Calculated properties

r2SCAN+rVV10 gives a two-dimensional crystal of monoclinic ordered Sn0.5Ge0.5SSe (Pm, no. 6) (2-layer) (remark: doubtful) a conduction band minimum below the vacuum level of 5.52 eV.
DFT (PBEsol) gives a neutral Zr-site vacancy in a sheet of ZrTaS4 (supercell size: 36 atoms, reference: pure elements) an E_f of 5.43 eV.
DFT (PBEsol) predicts that a (0001) film of AuAg3 (about 7 Å thick, with Cu for the outermost Ag) (remark: doubtful) has a DOS within ~0.2 eV of EF of 0.438 states/eV per atom.
In experiments on bulk ZnS (2H, P63mc), the band gap is 3.91 eV (2 K, gap at Gamma). DFT (PBEsol) predicts that the (10-10) face of wurtzite ZnS (P6_3mc, no. 186) (film 6.6 angstroms in thickness) has a calculated energy gap of 2.37 eV.
PBE+D3(BJ) predicts that a two-dimensional crystal of beta-HfNI (1 monolayer) has a conduction band minimum below the vacuum level of 4.00 eV.
DFT (PBEsol) predicts that the (10-10) face of trigonal PbSi5C6 (P31m, no. 157) (film 14.4 angstroms in thickness) has a conduction band minimum below the vacuum level of 4.47 eV.
optB88-vdW predicts that the (11-20) face of trigonal AuNiSb2 (P-3m1, no. 164) (film 4.2 angstroms in thickness) (remark: doubtful) has a DOS within ~0.2 eV of EF of 0.580 states/eV per atom.
r2SCAN meta-GGA predicts that Ge7Si5 (P3m1) has a length of lattice vector a of 3.919 Å and a c of 19.44 Å.
DFT-LDA predicts that the (100) face of Cu2Sb-type MnAlGe (P4/nmm, no. 129) (film 9.6 angstroms in thickness) has a DOS within ~0.2 eV of EF of 0.594 states/eV per atom, a spin polarization P close to the Fermi level of -18.80 % and a max. atomic spin moment ms of 2.465 μ_B.
HSE06 hybrid DFT predicts that trigonal ordered Hg0.5Zn0.5S0.5Se0.5 (P3m1, no. 156) has a calculated largest eigenvalue gap in the neighborhood of the Fermi level of 0.914 eV and a calculated HOMO-LUMO energy gap ΔEHL of 0.914 eV.
DFT (PBE) predicts that the (11-20) surface of CaCdF4 (R-3m) (7.6 Å film) (remark: doubtful: it includes the strain energy of another functional's geometry) has a surface formation energy of 0.51 J/m2.
GFN1-xTB (tight binding) gives tetragonal ordered Ga0.2Al0.8As0.2P0.8 (I-4, no. 82) a bulk modulus B of 69 GPa.
DFT (PBEsol) gives orthorhombic ordered AlTa0.25Nb0.75O4 (Immm, no. 71) a directionally averaged hole effective mass (harmonic mean) of 1.640 m₀ and an energy of mixing ΔE_mix (reference states: AlNbO4 and AlTaO4, both in space group Cmmm) of 0.045 meV atom⁻¹.
DFT (PBE) predicts that Ni3AgAl6 (P-3m1) has a ρ of 4.978 g/cm3, a mean NN distance of 2.493 Å, a length of lattice vector a of 8.264 Å, a c of 5.029 Å, a mean Ag–neighbor distance (11 nearest neighbors) of 2.666 Å and a mean Ni–neighbor distance (11 nearest neighbors) of 2.605 Å.
optB88-vdW predicts that the (010) face of orthorhombic HfTiVN3 (Imm2, no. 44) (film 4.4 angstroms in thickness) (remark: doubtful) has a max. atomic spin moment ms of 0.736 μ_B.
DFT (PBEsol) gives the (11-20) face of trigonal In3GaN3As (P3m1, no. 156) (film 5.4 angstroms in thickness) a conduction band minimum below the vacuum level of 4.70 eV.
DFT (PBE) gives the (11-20) surface of TaVN2 (P-6m2) (5.7 Å film) a surface formation energy of 2.85 J/m2.
r2SCAN+rVV10 gives trigonal Hf2TiC3 (P-3m1, no. 164) a DOS within ~0.4 eV of EF of 0.128 states/eV per atom.
PET-OMat-S (machine-learned potential) predicts that monoclinic TiSnSe4 (P2/m, no. 10) (remark: doubtful: it includes the strain energy of another functional's geometry) has a ΔEf of -0.65 eV atom⁻¹.
r2SCAN meta-GGA predicts that the (110) face of orthorhombic FePtNi2 (Pmmm, no. 47) (film 4.2 angstroms in thickness) has a magnetization M of 1.31 μB/atom.
In the lab, FeBr3 (R-3) shows a = 6.42, c = 18.4 Å (α-TiCl3 type, X-ray diffraction). rev-vdW-DF2 gives FeBr3 (R-3) a length of lattice vector a of 6.400 Å and a c of 17.79 Å.
PBE0@PBE gives a film with its surfaces parallel to the (100) planes of ZrO2 (thickness t ≈ 8 Å) a calculated direct band gap of 6.265 eV.
DFT (PBEsol) gives a vanadium atom occupying a Ti lattice site in pyrochlore La2Ti2O7 (Fd-3m, no. 227) (substituted fraction x = 1/8) a total spin moment ms of the cell of 1 μ_B and a max. atomic spin moment ms of 0.761 μ_B.
r2SCAN meta-GGA predicts that Pb substituting for In (site 1 of 2) in InGa2N3 (P3m1) (1 in 6) (remark: doubtful) has a total spin moment ms of the cell of 0.125 μ_B and a max. atomic spin moment ms of 0.023 μ_B.
DFT (PBE) gives the (111) face of AuCu3-type LaPd3 (film 7.2 angstroms in thickness) (remark: doubtful: it includes the strain energy of another functional's geometry) a surface formation energy of 1.08 J/m2.
DFT-LDA gives a film with its surfaces parallel to the (001) planes of TiO2 (around 14 angstroms thick, outermost oxygen swapped out for selenium) a conduction band minimum below the vacuum level of 5.34 eV.
LDA (VWN) predicts that a two-dimensional crystal of HfTaSe4 (with -3% equibiaxial strain applied in the sheet plane) has a DOS within ~0.4 eV of EF of 0.375 states/eV per atom.
DFT (PBE) predicts that a neutral Sn-site vacancy (site 1 of 2) in orthorhombic ordered Sn0.75Ge0.25O2 (Immm, no. 71) (supercell size: 24 atoms, reference: pure elements) (remark: doubtful: it includes the strain energy of another functional's geometry) has an E_f of 11.46 eV.
When bulk Cu2O (cuprite, Pn-3m) is measured, the band gap is 2.17 eV. HSEsol predicts that the (111) surface of Cu2O (Pn-3m) (9.8 Å film) has a calculated energy gap of 1.92 eV.
r2SCAN meta-GGA predicts that a Cu atom occupying a Co lattice site in delafossite PtCoO2 (doped with 25% copper) has a DOS within ~0.4 eV of EF of 0.241 states/eV per atom, a spin polarization P close to the Fermi level of -37.88 % and a max. atomic spin moment ms of 0.775 μ_B.
DFT (PBEsol) predicts that the (010) face of orthorhombic Ta4VC5 (Immm, no. 71) (film 6.6 angstroms in thickness) has a DOS within ~0.2 eV of EF of 0.384 states/eV per atom.
r2SCAN+D3(BJ) predicts that a sheet of TiOBr (Pmmn) (2 layers) has a mean NN distance of 2.210 Å, an out-of-plane distance between the outermost atoms of 13.08 Å and a mean layer spacing of 7.934 Å.